{"compound": "4H-carborundum", "system": "defect pair of a carbon-on-silicon antisite and a vanadium substitutional on silicon, 4H polytype, charge 0, spin 1/2, on the quasi-cubic site of Si and the quasi-cubic site of Si, about C1 symmetry, nucleus: C with 1 C at 1.62 Å, 2 Si at 1.93 to 1.94 Å and 1 V at 1.99 Å, 1.99 Å from the atom with the most spin", "method": "r²SCAN on HSE06 geometries", "remark": "in a test radical the isotropic part was over 25% off the all-electron value", "¹³C isotropic hyperfine parameter a_iso [MHz]": -19.6, "¹³C anisotropic hyperfine parameter b (A∥ = a + 2b) [MHz]": -1.14}
{"compound": "diamond (carbon)", "system": "Se_C, charge -1, spin 1/2, about Cs symmetry, nucleus: C with 3 C at 1.51 to 1.52 Å and 1 Se at 1.87 Å, 1.87 Å from the atom with the most spin, the higher in isotropic coupling's size of 2 such", "method": "r²SCAN on HSE06 geometries", "remark": "this charge is never the stable one; probably depends on the cell's size; in a test radical the isotropic part was over 25% off the all-electron value", "¹³C isotropic hyperfine parameter a_iso [MHz]": 139, "¹³C anisotropic hyperfine parameter b (A∥ = a + 2b) [MHz]": 8.44}